DFT results

| crystal | space group | functional | remark | excess enthalpy over a mechanical mixture of Pbcn GeTe2 and Pbcn TiTe2 [meV atom⁻¹] |
|---|---|---|---|---|
| Ti3GeTe8 | P2 | optB86b-vdW | doubtful: it includes the strain energy of another functional's geometry | 21.91 |